First-principles data

[hybrid DFT (HSE06)] intermetallic Sr₃Zn₃Ga(010) (space group #2), film thickness 11.1 Å: density of states N(E) averaged over approximately E_F ± 0.2 eV = 0.577 states/eV per atom
[hybrid DFT (HSE06)] titanium ruthenium cobalt silicide (Ti₂RuCoSi₂) (space group #31), (100) face, film thickness 3.8 Å: density of states N(E) averaged over approximately E_F ± 0.2 eV = 0.551 states/eV per atom